Simulation summary

Task: estimate the DFT-PBEsol result for Cd3Te2Se [No. 36].
Answer: E_f -0.4 eV atom⁻¹

Q: What does r2SCAN+SOC give for LaPd2B2C [No. 139]?
A: The cell volume per atom is 13 Å³/atom.

Task: estimate the DFT-PBEsol result for Sn2Cd2SeTe3 [Pm] (remark: doubtful).
Answer: static k value 23

Q: What does DFT (r2SCAN) give for Y2AgC [R-3m]?
A: The cell length a is 3.683 Å, the cell parameter along the c axis is 21.52 Å, the ρ is 5.865 g/cm^3 and the avg. NN distance rNN is 2.654 Å.

Q: What does DFT (r2SCAN) give for Ag2CuSbTe4 [No. 121]?
A: The E_f is -0.1 eV atom⁻¹.

Task: estimate the r2SCAN+D3(BJ) result for VTaCSe2 [No. 156].
Answer: average DOS within approximately ±0.2 eV of the Fermi level 0.220 states/eV per atom

Q: What does DFT (r2SCAN) give for FeCoSn4 [No. 97]?
A: The ρ is 8.592 g/cm^3, the avg. NN distance rNN is 2.746 Å, the average distance d_avg from Fe to the 10 nearest atoms is 2.764 Å and the average distance d_avg from Co to the 10 nearest atoms is 2.764 Å.

Task: estimate the DFT (r2SCAN) result for NaCdGaTe3 [No. 8].
Answer: cell volume per atom 35 Å³/atom

Task: estimate the mTASK result for K3AgCl4 [No. 65].
Answer: calculated electronic band gap 5.6 eV

Q: What does rVV10 give for RhPdZnAl [No. 99] (uniaxially strained by +3% along [110])?
A: The calculated electronic band gap is 0.0 eV.

Task: estimate the hybrid DFT (HSE06) result for Hf2WN3 [Immm].
Answer: average DOS within approximately ±0.2 eV of the Fermi level 0.219 states/eV per atom

Q: What does MACE-MPA-0 (machine-learned potential) give for Rh3CuNi4 [No. 123] (remark: without LO-TO splitting)?
A: The highest-frequency Γ mode without LO–TO splitting is 232 cm^-1.

Task: estimate the PBE0+SOC result for NaIn2I3 [Immm] (-4.5% biaxial strain in the (010) plane).
Answer: calculated direct band gap 2.706 eV

Task: estimate the AM05 result for SnZn3SSe3 [Pmm2].
Answer: calculated direct band gap 1.187 eV

Task: estimate the DFT-PBEsol result for wurtzite MgSe [No. 186] ((0001) in-plane biaxial strain of -1%).
Answer: min. optical phonon freq. at Γ (imag. as negative) 51.85 cm^-1, relative permittivity εr (electronic contribution, averaged over directions) 4.754, n_avg (long-wavelength limit, mean over directions) 2.180 and birefringence Δn (ne − no) 0.029
Measurements on unstrained MgSe (phase not stated) find a refractive index of 2.44 (at 589 nm). Measurements on unstrained MgSe (rock salt, Fm-3m) find an electronic permittivity of 5.9.

Q: What does hybrid DFT (HSE06) give for Ge2AlTaO6 [No. 166]?
A: The calculated electronic band gap is 3.3 eV.

Q: What does BLYP give for LuRhF6 [No. 148]?
A: The calculated electronic band gap is 1.8 eV.

Task: estimate the MACE-MPA-0+D3(BJ) (machine-learned potential) result for SiH3Br [No. 36] (at p = 1 GPa) (remark: without LO-TO splitting).
Answer: highest-frequency Γ mode without LO–TO splitting 2201 cm^-1

Q: What does PET-OMat-S (machine-learned potential) give for zinc-blende BAs (uniaxially strained by +1.6% along [110])?
A: The E_strained − E_unstrained is 2.775 meV/atom and the stress along the uniaxial loading direction (positive for tension) is 4.077 GPa.

Task: estimate the MACE-MPA-0 (machine-learned potential) result for YLaCu [No. 63] (remark: doubtful: it relaxed to a cell whose proportions differ from the given one's by over 8%).
Answer: bulk modulus B 45 GPa

Task: estimate the r2SCAN+D3(BJ)-ATM result for ordered Cs0.2Rb0.8I0.8Cl0.2 [No. 71].
Answer: hole conductivity effective mass (directional harmonic mean) 1.354 m0 and ΔH_mix relative to CsRb4I5 (Immm) and CsRb4Cl5 (Immm) 12.61 meV/atom

Task: estimate the SCAN result for AlGeO3 [No. 162] (remark: doubtful: it includes the strain energy of another functional's geometry).
Answer: E_f -2.5 eV atom⁻¹

Q: What does DFT (r2SCAN) give for MgZnSi2As4 [Pc]?
A: The E_f is -0.3 eV atom⁻¹.

Q: What does DFT (r2SCAN) give for cubic perovskite CsHgF3 ((111) in-plane biaxial strain of -3.6%)?
A: The calculated direct band gap is 3.344 eV.

Task: estimate the hybrid DFT (HSE06) result for ordered In0.5Ga0.25Al0.25As [No. 6].
Answer: maximum phonon frequency at Γ (simulation cell) 352.4 cm^-1 and ΔH_mix relative to In3AlAs4 (Amm2) and Ga3AlAs4 (Amm2) 18.15 meV/atom

Task: estimate the DFT (r2SCAN) result for ordered AlAs0.2Sb0.8 [No. 44] (at the lattice parameters of Ga5AsSb4).
Answer: avg. NN distance rNN 2.577 Å and average of the 4 shortest interatomic distances from the Al site 2.617 Å

Task: estimate the DFT (r2SCAN) result for Hf3SnS8 [P2].
Answer: effective mass of electrons 0.61 m0

Task: estimate the HSE12s result for ZrTi2Se6 [R-3] (+4.5% biaxial strain in the (0001) plane).
Answer: calculated electronic band gap 0.6 eV

Task: estimate the DFT (LDA) result for Pd2SiGeS8 [P-1] (remark: doubtful: the gap is so narrow that the bands may be inverted).
Answer: effective mass of electrons 0.45 m0

Task: estimate the DFT (r2SCAN) result for CaC2N2Se2 [No. 15].
Answer: cell volume per atom 19 Å³/atom

Task: estimate the LAK result for ZnAlSbTe [R3m] (+2% uniaxial strain along [1-100]).
Answer: calculated electronic band gap 1.7 eV

Task: estimate the r2SCAN+SOC result for Cs4CuAu2Ag [No. 25] (remark: doubtful: it includes the strain energy of another functional's geometry).
Answer: ΔH_mix relative to Cs4Au3Ag (Pmm2) and Cs4Cu3Ag (Pmm2) -16.69 meV/atom